We ran AM05 on ordered In0.75Ga0.25P (R-3m, rhombohedral) (under 1.5 GPa) (remark: doubtful) and found that its DOS near E_F (about ±0.2 eV) is 0.482 states/eV per atom.
We ran DFT (r2SCAN) on NiGeO3 (R32) and found that its bulk modulus B_0 is 226 GPa.